Task: estimate the r2SCAN result for LaCoGa₃ [I4mm].
Answer: elastic constant (C11) 154 GPa, elastic constant (C12) 37.7 GPa, elastic constant (C13) 63.9 GPa, elastic constant (C33) 128 GPa, elastic constant (C44) 55.4 GPa and elastic constant (C66) 46.4 GPa

Q: What does r2SCAN give for Y₂OS₂ [P2₁/c]?
A: The mean Bader charge (Y) is 2.11 e, the mean Bader charge (O) is -1.44 e and the mean Bader charge (S) is -1.39 e.

Q: What does r2SCAN give for VCrIrSi [F-43m]?
A: The bulk modulus is 273 GPa.

Q: What does r2SCAN give for Na₃Pu₂SnS₆ [C2/m]?
A: The volume is 23.7 Å³ per atom.

Task: estimate the r2SCAN result for Mg₃RhGa [Pmmn].
Answer: formation energy -0.35 eV per atom

Task: estimate the r2SCAN result for Sc₈PdZn₂ [C2/m].
Answer: elastic constant (C46) 0.6 GPa

Q: What does r²SCAN+rVV10 give for Rb₂RuBr₆ [Fm3̄m]?
A: The electron density of states mass is 2.0 m_e, the effective density of conduction states at 300 K is 7.2e+19 per cm³, the distance to the next conduction band of its spin is 0.00 eV, the distance to the conduction bottom of the other spin is 0.88 eV, the hole mass is 3.3 m_e and the hole density of states mass is 5.6 m_e.

Task: estimate the r²SCAN+rVV10 result for Tl₂MnTe₂ [Ibam].
Answer: sizes of spin moments (with spin-orbit coupling, Mn) 4.23 μB

Task: estimate the r²SCAN+rVV10 shifted to the HSE06 gap result for K₂AgYBr₆ [P2₁/c].
Answer: onset of direct absorption at 1 per μm 4.82 eV, theoretical onset above band gap 0.27 eV, onset of direct absorption at 10 per μm 4.99 eV, direct absorption at 589 nm 0.00 per μm and efficiency of an ideal solar cell 0.5 μm thick by direct absorption 0.0 %

Q: What does r2SCAN give for Mg₅Pd₃Ag [P6₃/mcm]?
A: The states at the Fermi level per eV per atom of its element (Pd 4d) is 0.13 and the states at the Fermi level per eV per atom of its element (Ag 4d) is 0.036.

Task: estimate the r2SCAN result for Ag₂SnTeO₆ [C2/m].
Answer: theoretical band gap 0.09 eV

Task: estimate the r2SCAN result for Ca₂RhIr₃Ga₄ [P4̄m2].
Answer: states at Fermi level with spin-orbit coupling 0.34 per eV per atom

Q: What does r2SCAN give for PbRu(PO4)2 [C2/m]?
A: The Curie Weiss temperature is -68 K.

Q: What does r2SCAN give for La₈RuAg₂C [P1̄]?
A: The elastic constant (C24) is 1.5 GPa, the elastic constant (C25) is -2.6 GPa, the elastic constant (C26) is -0.5 GPa, the elastic constant (C34) is -5.0 GPa, the elastic constant (C35) is -4.4 GPa and the elastic constant (C36) is 0.9 GPa.

Task: estimate the r2SCAN result for the 119Sn Mössbauer spectrum of La3Ag4Sn2 [C2/m].
Answer: isomer shift against CaSnO3 or SnO2 (Sn) 1.80 mm/s, quadrupole splitting (Sn) -0.12 mm/s, field gradient Vzz (Sn) 1.33 ×10²¹ V/m² and field gradient's asymmetry (Sn) 0.61

Q: What does r2SCAN give for BaCa₂Mg [I4/mmm]?
A: The absorption of a small sphere in water (400 to 700 nm) is 44 μm²/μm³ and the absorption of a small sphere in water (700 to 1350 nm) is 7.2 μm²/μm³.